Simulation summary

| Compound | Symmetry | Case | Method | Remark | Result |
|---|---|---|---|---|---|
| Cs2AgInBr5Cl | I4mm, #107 | - | HSE06 | doubtful: it includes the strain energy of another functional's geometry | alloy formation enthalpy from the Fm-3m parent compounds Cs2AgInBr6 and Cs2AgInCl6 1.499 meV per atom |
| tetragonal LaC2 | I4/mmm | (110) surface, 16.8 Å film | r²SCAN | - | work function φ 2.21 eV |
| NiFe | R-3m | (11-20) surface, 5.0 Å film | PBE | - | electronic density of states near the Fermi level (within about 0.2 eV) 1.103 states/eV per atom; spin polarisation in the vicinity of the Fermi level -66.17 %; maximum spin magnetic moment on a single atom 2.979 μB |
| Sc2InAl3N6 | P31m | (10-10) surface, 14.8 Å film | LDA | doubtful: it includes the strain energy of another functional's geometry | surface energy σ 1.60 J/m^2 |